gaseous ReS, name: rhenium monosulfide by B2GP-PLYP-D3(BJ)//ωB97X-D3(BJ) (remark: a ground state's spin is unsure) → relative electronic energy of the quartet state (sextet = 0) 0.27 eV
gaseous MoMeF⁻, sextet, anion of: fluoro(methyl)molybdenum by r2SCAN-D4//ωB97X-D3(BJ) (remark: a ground state's spin is unsure) → relative electronic energy of the quartet state (sextet = 0) 0.35 eV
gaseous OsO⁺, sextet, cation of: osmium monoxide by B2GP-PLYP-D3(BJ)//ωB97X-D3(BJ) (remark: a ground state's spin is unsure) → relative electronic energy of the quartet state (sextet = 0) 0.34 eV
gaseous Mo(CO)(PF3)⁺, sextet, cation of: carbonyl(trifluorophosphine)molybdenum by B2GP-PLYP-D3(BJ)//ωB97X-D3(BJ) (remark: a ground state's spin is unsure) → relative electronic energy of the quartet state (sextet = 0) 0.11 eV
gaseous Fe(allyl), name: (allyl)iron by B2GP-PLYP-D3(BJ)//ωB97X-D3(BJ) (remark: a ground state's spin is unsure) → relative electronic energy of the quartet state (sextet = 0) 0.61 eV
gaseous Fe(O2CH)2⁺, sextet, cation of: bis(formato)iron by PBE0-D3(BJ)//ωB97X-D3(BJ) → relative electronic energy of the quartet state (sextet = 0) 0.40 eV
gaseous NbI⁻, sextet, anion of: niobium monoiodide by ωB97M-V//ωB97X-D3(BJ) (remark: a ground state's spin is unsure) → relative electronic energy of the quartet state (sextet = 0) 0.13 eV
gaseous Mo(Me-amd), name: (N,N'-dimethylacetamidinato)molybdenum by PBE0-D3(BJ)//ωB97X-D3(BJ) (remark: the quartet is spin-contaminated, so the true gap may differ much) → relative electronic energy of the quartet state (sextet = 0) 0.55 eV
gaseous Mo(CO)(PMe3)⁺, sextet, cation of: carbonyl(trimethylphosphine)molybdenum by PBE0-D3(BJ)//ωB97X-D3(BJ) → relative electronic energy of the quartet state (sextet = 0) 0.15 eV
gaseous Mo(CO)(CNMe)⁺, sextet, cation of: carbonyl(methyl isocyanide)molybdenum by ωB97M-V//ωB97X-D3(BJ) → relative electronic energy of the quartet state (sextet = 0) 0.33 eV
gaseous FeF2(CO)3⁺, sextet, cation of: tricarbonyldifluoroiron by r2SCAN-D4//ωB97X-D3(BJ) (remark: a ground state's spin is unsure) → relative electronic energy of the quartet state (sextet = 0) -0.33 eV
gaseous WI2⁻, sextet, anion of: tungsten diiodide by ωB97M-V//ωB97X-D3(BJ) → relative electronic energy of the quartet state (sextet = 0) 0.41 eV
gaseous Fe(OAc)2⁺, sextet, cation of: bis(acetato)iron by B2GP-PLYP-D3(BJ)//ωB97X-D3(BJ) → relative electronic energy of the quartet state (sextet = 0) 0.29 eV
gaseous FeS⁺, sextet, cation of: iron monosulfide by ωB97M-V//ωB97X-D3(BJ) (remark: the quartet is spin-contaminated, so the true gap may differ much; a ground state's spin is unsure) → relative electronic energy of the quartet state (sextet = 0) 0.04 eV
gaseous Fe(acac)2⁺, sextet, cation of: bis(acetylacetonato)iron by r2SCAN-D4//ωB97X-D3(BJ) → relative electronic energy of the quartet state (sextet = 0) 0.03 eV
gaseous RuI4⁻, sextet, anion of: ruthenium tetraiodide by PBE0-D3(BJ)//ωB97X-D3(BJ) (remark: a ground state's spin is unsure) → relative electronic energy of the quartet state (sextet = 0) 0.14 eV, E_el(doublet) − E_el(sextet) 0.23 eV